Simulation summary

| formula | symmetry | system | functional | quadrupole coupling eQVzz/h of ²⁷Al [MHz] | net spin on the atom (in its Voronoi cell) [electrons] |
|---|---|---|---|---|---|
| theta-Al2O3 | C2/m | Al-site vacancy complexed with H in an interstitial position (V_Al–H_i), charge -1, spin 1/2, on the Al site with 4 O at a mean 1.77 Å, about Cs symmetry, nucleus: Al with 6 O at 1.85 to 2.04 Å, 1.89 Å from the atom with the most spin, mean of 2 alike | DD-PBE0 on HSE06 geometries | 3.47 | -0.005 |
| AlN | - | Al-site Au (Au_Al), charge -1, spin 1/2, about C3v symmetry, nucleus: Al with 4 N at 1.84 to 1.91 Å, 3.09 Å from the atom with the most spin, mean of 3 alike | PBEsol on HSE06 geometries | -2.99 | 0.006 |